DFT results

Formula  Symmetry  Functional  Result  experimental value
thortveitite-type Zn2P2O7  -  HSE  theoretical minimum direct energy gap 6.46 eV; density 4.23 g/cm3; energy above the convex hull of competing phases 29 meV/atom  Zn2P2O7 (α, C2/c): density 4.13 g/cm³ (single crystal, X-ray density, X-ray diffraction)
BiMgScSe4  P2/m  HSE  theoretical minimum direct energy gap 1.87 eV; theoretical band gap with SOC 1.24 eV  -
stannite-type Cu2CdSiTe4  -  HSE  theoretical minimum direct energy gap 1.28 eV  -
Sc6WO12  R-3, #148  HSE  theoretical minimum direct energy gap 4.83 eV  -
Ba2Zr3S8  C2/m  r2SCAN+rVV10  theoretical minimum direct energy gap 1.95 eV  -
TiSnO4  P21212, #18  HSE  theoretical minimum direct energy gap 4.23 eV; theoretical band gap with SOC 4.15 eV; density 5.83 g/cm3; energy above the convex hull of competing phases 57 meV/atom  -
scheelite-type KTcO4  -  HSE  theoretical minimum direct energy gap 4.76 eV  -
Ag6CdBr8  Fm-3m, #225  HSE  theoretical minimum direct energy gap 2.14 eV  -